1. Cs2PtHgH6 (P-3m1): r2SCAN E_form -0.35 eV/atom
2. Ba3WO5Br2 (Cmcm): r2SCAN E_form -2.86 eV/atom
3. K2LaCeO4 (P2/m): r²SCAN+U E_form -2.96 eV/atom
4. Rh3Sn7 (Im-3m): r2SCAN E_form -0.34 eV/atom
5. Rh5Zn6Ga (Immm): r2SCAN E_form -0.44 eV/atom
6. HfSbTe4 (C2/m): r²SCAN+rVV10 E_form -0.49 eV/atom
7. pyromorphite (Pb5(PO4)3Cl): r2SCAN E_form -2.04 eV/atom
8. Sr8N4S (F-43m): r²SCAN+rVV10 E_form -0.93 eV/atom